First-principles data

crystal & symmetry & case & experiment & method & remark & result \\
\hline
ZnGeTi2O6 & R3 & (0001) in-plane biaxial strain of -3%, no out-of-plane cell relaxation & - & PBEsol & - & mh* (harmonic average over directions) 5.187 m0 \\
Mn3FePd3Ni & Imm2 & - & - & PET-OMat-S (machine-learned potential) & not the ground state & ΔEf -0.10 eV per atom \\
ordered Hf0.4Zr0.6N & C2/m & - & - & PET-OMat-S (machine-learned potential) & - & bulk modulus B0 242 GPa \\
K2AgLuCl6 & Fm-3m & - & - & PBE & - & ρ_calc 3.215 g/cm3; mean distance to the closest neighbouring atom 2.818 angstrom; a 10.58 angstrom; ⟨d⟩ from the Lu site to its 6 NNs 2.568 angstrom \\
tetragonal PbTiO3 & - & - & a = 3.902, c = 4.147 Å (tetragonal) & PBEsol & doubtful & c lattice constant 4.189 angstrom \\
ZrSSe & P3m1 & uniaxial [11-20] strain of +2.4%, laterally clamped & - & PBE+D3(BJ) & without LO-TO splitting & highest-frequency Γ mode without LO–TO splitting 301 cm⁻¹ \\
LuNbO4 & I4_1/amd & - & - & PET-OMAD-S (machine-learned potential) & without LO-TO splitting & highest-frequency Γ mode without LO–TO splitting 861 cm⁻¹ \\
VFe2Sn & Ama2 & - & - & PBE & - & DOS at EF 0.792 states/eV per atom; spin polarization around the Fermi energy 27.63 %; largest local magnetic moment (spin contribution) 2.229 μB \\
MnSe & Cmc21 & - & - & PBE+U & - & largest local magnetic moment (spin contribution) 4.447 μB \\
KAg2PS4 & I-42m & - & - & r²SCAN+D3(BJ) & - & mh* (harmonic average over directions) 0.574 m0 \\
InAgO & Cmme & - & - & SevenNet-l3i5 (machine-learned potential) & doubtful: it relaxed to a cell whose proportions differ from the given one's by over 8% & polycrystalline shear modulus in the Voigt-Reuss-Hill approximation 9.05 GPa; Young's modulus (Voigt–Reuss–Hill average) 25.54 GPa; highest zone-center phonon frequency of the computed cell 430.6 cm⁻¹ \\
W2Mo2S3Se5 & Cm & +1% biaxial strain in the (100) plane & - & GFN1-xTB (tight binding) & - & effective mass of electrons 0.75 m0 \\